DFT results

With scalar-relativistic PBE0, we obtain for the oxygen–titanium neutral-atom pair in isolation (CM-frame energies, classical scattering off the repulsive wall of the lowest electronic state found) (remark: not checked against measurements) a transport cross section at 100 eV of 1.97 Å², a transport cross section at 300 eV of 1.19 Å², a transport cross section at 1000 eV of 0.572 Å² and a transport cross section at 3000 eV of 0.233 Å².
With scalar-relativistic MP2, we obtain for the arsenic–tantalum neutral-atom pair in isolation (CM-frame energies, classical scattering off the repulsive wall of the lowest electronic state found) (remark: not checked against measurements) a transport cross section at 100 eV of 4.66 Å².
Calculations on an isolated pair of neutral H and Cl atoms (lowest electronic state found, classical scattering by the repulsive part of the potential, by centre-of-mass energy) with scalar-relativistic r2SCAN (remark: not checked against measurements) yield a transport cross section at 100 eV of 0.732 Å², a transport cross section at 300 eV of 0.299 Å², a transport cross section at 1000 eV of 0.0834 Å² and a transport cross section at 3000 eV of 0.0216 Å².
With scalar-relativistic PBE0, we obtain for the rubidium–iodine neutral-atom pair in isolation (CM-frame energies, classical scattering off the repulsive wall of the lowest electronic state found) (remark: not checked against measurements) a transport cross section at 100 eV of 5.88 Å², a transport cross section at 300 eV of 3.51 Å², a transport cross section at 1000 eV of 1.87 Å² and a transport cross section at 3000 eV of 0.982 Å².